| formula | symmetry | functional | magnetic moment [μB per atom] |
|---|---|---|---|
| MgAl<sub>2</sub>Se<sub>4</sub> | P-3m1 | r2SCAN+rVV10 | 0.00 |
| BaMg<sub>2</sub>Sn<sub>2</sub> | P4/nmm | r2SCAN | 0.00 |